Calculations on an In atom (bonded to 7 O; to 6 O without the defect; 2.42 Å from the defect) at interstitial H (charge -1; as a hydroxyl; nearest metals In at 2.4 Å, Ga at 2.6 Å, In at 2.6 Å, In at 2.7 Å and In at 2.8 Å) in amorphous In-Ga-O with In:Ga = 3:1 with LAK on r2SCAN geometries (remark: such values missed their lab check, which had only other elements; a learned potential made the glass; it may ionize in a larger cell; metals trap two of the electrons, and in HSE06 such forms are almost never as stable as charge +1) yield a quadrupole coupling C_Q of ¹¹⁵In of 104 MHz.
Calculations on an In atom (bonded to 6 O; 3.65 Å from the defect) (the lower in coupling of 2 such) at interstitial H (charge -1; as H on metal; nearest metals Ga at 1.6 Å, Ga at 2.9 Å, In at 3.0 Å, Zn at 3.5 Å and Ga at 3.5 Å) in amorphous mixed oxide of indium, gallium and zinc in the atomic proportions 3:2:1 with HSE06 on r2SCAN geometries (remark: such values missed their lab check, which had only other elements; a learned potential made the glass; usually not the lowest form at this charge) yield a quadrupole coupling C_Q of ¹¹⁵In of -121 MHz.
With HSE06 on r2SCAN geometries, we obtain for an In atom (bonded to 5 O; 3.93 Å from the defect) at an O vacancy with one H 2.1 Å away (charge -1; as H on metal; the missing O was bonded to 3 In and 1 Zn; the metals nearest to the vacant site are Zn at 1.7 Å, In at 1.7 Å, In at 2.1 Å, In at 2.6 Å and Zn at 3.6 Å) in amorphous mixed oxide of indium, gallium and zinc in the atomic proportions 2:1:2 (remark: such values missed their lab check, which had only other elements; a learned potential made the glass; it may ionize in a larger cell; metals trap two of the electrons, and in HSE06 such forms are almost never as stable as charge +1) a quadrupole coupling C_Q of ¹¹⁵In of 164 MHz.
With HSE06 on r2SCAN geometries, we obtain for an In atom (bonded to 5 O; 2.65 Å from the defect) at interstitial H (charge +1; as a hydroxyl; nearest metals Zn at 2.4 Å, In at 2.6 Å, In at 2.7 Å, In at 2.8 Å and Zn at 2.8 Å) in amorphous In-Zn-O with In:Zn = 5:1 (remark: such values missed their lab check, which had only other elements; a learned potential made the glass) a quadrupole coupling C_Q of ¹¹⁵In of -157 MHz.
Calculations on an In atom (bonded to 5 O; 3.45 Å from the defect) at an O vacancy with one H 2.5 Å away (charge -1; as H on metal; the missing O was bonded to 1 In and 3 Zn; the metals nearest to the vacant site are Zn at 1.5 Å, Zn at 1.7 Å, In at 2.1 Å, Zn at 2.1 Å and Zn at 3.1 Å) in amorphous In-Zn-O with In:Zn = 1:3 with r²SCAN (remark: such values missed their lab check, which had only other elements; a learned potential made the glass; it may ionize in a larger cell; metals trap two of the electrons, and in HSE06 such forms are almost never as stable as charge +1) yield a quadrupole coupling C_Q of ¹¹⁵In of 196 MHz and a field-gradient asymmetry η of 0.58.
With r²SCAN, we obtain for an In atom (bonded to 6 O; 3.69 Å from the defect) at interstitial H (charge -1; as H on metal; nearest metals Zn at 1.9 Å, In at 2.0 Å, Zn at 2.1 Å, Zn at 2.8 Å and In at 3.3 Å) in amorphous In-Zn-O with In:Zn = 2:1 (remark: such values missed their lab check, which had only other elements; a learned potential made the glass; usually not the lowest form at this charge) a quadrupole coupling C_Q of ¹¹⁵In of -159 MHz and a field-gradient asymmetry η of 0.63.
With HSE06 on r2SCAN geometries, we obtain for an In atom (bonded to 6 O; 2.78 Å from the defect) at interstitial H (charge +1; as a hydroxyl; nearest metals Ga at 2.4 Å, In at 2.8 Å, Ga at 2.8 Å, Ga at 3.0 Å and In at 3.1 Å) in amorphous mixed oxide of indium, gallium and zinc in the atomic proportions 1:4:1 (remark: such values missed their lab check, which had only other elements; a learned potential made the glass) a quadrupole coupling C_Q of ¹¹⁵In of 231 MHz.
Calculations on an In atom (bonded to 6 O; 3.52 Å from the defect) at interstitial H (charge -1; as H on metal; nearest metals In at 1.8 Å, Zn at 1.9 Å, Ga at 2.3 Å, In at 2.6 Å and In at 3.5 Å) in amorphous mixed oxide of indium, gallium and zinc in the atomic proportions 2:3:1 with r²SCAN (remark: such values missed their lab check, which had only other elements; a learned potential made the glass; usually not the lowest form at this charge; includes a lasting rearrangement of the glass) yield a quadrupole coupling C_Q of ¹¹⁵In of 248 MHz and a field-gradient asymmetry η of 0.63.
With r²SCAN, we obtain for an In atom (bonded to 5 O at 2.09 to 2.27 Å) in amorphous mixed oxide of indium, gallium and zinc in the atomic proportions 5:1:6 (defect-free, quenched sample 7) (remark: such values missed their lab check, which had only other elements; a learned potential made the glass) a quadrupole coupling C_Q of ¹¹⁵In of -172 MHz and a field-gradient asymmetry η of 0.80.
Calculations on an In atom (bonded to 4 O; to 5 O without the defect; 2.35 Å from the defect) at an O vacancy (charge +2; the missing O was bonded to 3 In and 1 Zn; nearest metals In at 2.0 Å, Zn at 2.2 Å, In at 2.4 Å, In at 2.5 Å and In at 3.5 Å) in amorphous In-Zn-O with In:Zn = 1:1 with HSE06 on r2SCAN geometries (remark: such values missed their lab check, which had only other elements; a learned potential made the glass) yield a quadrupole coupling C_Q of ¹¹⁵In of -160 MHz.
Calculations on an In atom (bonded to 6 O at 2.07 to 2.36 Å) in amorphous In-Ga oxide (In:Ga = 1:5) (defect-free, quenched sample 3) with HSE06 on r2SCAN geometries (remark: such values missed their lab check, which had only other elements; a learned potential made the glass; the sign means little, as η is near 1) yield a quadrupole coupling C_Q of ¹¹⁵In of -185 MHz.
Calculations on an In atom (bonded to 5 O at 2.04 to 2.19 Å) in amorphous mixed oxide of indium, gallium and zinc in the atomic proportions 4:1:1 (defect-free, quenched sample 7) with HSE06 on r2SCAN geometries (remark: such values missed their lab check, which had only other elements; a learned potential made the glass) yield a quadrupole coupling C_Q of ¹¹⁵In of 174 MHz.
Calculations on an In atom (bonded to 5 O; 3.87 Å from the defect) at an O vacancy holding two H (charge 0; as two H on metals; the missing O was bonded to 4 In; nearest metals In at 2.2 Å, In at 2.2 Å, In at 2.3 Å, In at 2.4 Å and Ga at 3.7 Å) in amorphous In-Ga-O with In:Ga = 2:1 with LAK on r2SCAN geometries (remark: such values missed their lab check, which had only other elements; a learned potential made the glass) yield a quadrupole coupling C_Q of ¹¹⁵In of -136 MHz.
With HSE06 on r2SCAN geometries, we obtain for an In atom (bonded to 5 O at 2.10 to 2.17 Å) in amorphous mixed oxide of indium, gallium and zinc in the atomic proportions 1:3:6 (defect-free, quenched sample 6) (remark: such values missed their lab check, which had only other elements; a learned potential made the glass) a quadrupole coupling C_Q of ¹¹⁵In of 157 MHz.
Calculations on an In atom (bonded to 6 O; 3.93 Å from the defect) at interstitial H (charge -1; as H on metal; nearest metals Zn at 1.7 Å, In at 1.9 Å, Zn at 2.9 Å, Zn at 3.4 Å and Ga at 3.5 Å) in amorphous mixed oxide of indium, gallium and zinc in the atomic proportions 2:1:3 with r²SCAN (remark: such values missed their lab check, which had only other elements; a learned potential made the glass; usually not the lowest form at this charge; includes a lasting rearrangement of the glass) yield a quadrupole coupling C_Q of ¹¹⁵In of 196 MHz and a field-gradient asymmetry η of 0.07.
Calculations on an In atom (bonded to 5 O and 1 H; to 6 O without the defect; 2.09 Å from the defect) at an O vacancy with one H 3.3 Å away (charge -1; as H on metal; the missing O was bonded to 1 In and 2 Ga; the metals nearest to the vacant site are In at 1.5 Å, Ga at 1.7 Å, Ga at 2.7 Å, Ga at 3.5 Å and In at 3.7 Å) in amorphous In-Ga oxide (In:Ga = 1:1) with r²SCAN (remark: such values missed their lab check, which had only other elements; a learned potential made the glass; metals trap two of the electrons, and in HSE06 such forms are almost never as stable as charge +1) yield a quadrupole coupling C_Q of ¹¹⁵In of 215 MHz and a field-gradient asymmetry η of 0.55.